Crystal  Space group  Case  Theory  Ionization potential (IP) [eV]  measured
InGaZnO4  R3m  (11-20) surface, 8.3 Å film  PBE  6.10  -
roquesite (CuInS2)  -  (110) surface plane, 7.8 Å film  r2SCAN  5.21  CuInS2 (I-42d): ionisation energy = 5.05 eV
(010)-oriented orthorhombic In3AsSb2 surface  No. 44  13.8 Å film  PBE  4.58  -
(11-20)-oriented hexagonal LiBC surface  No. 194  5.5 Å film  LDA  4.45  -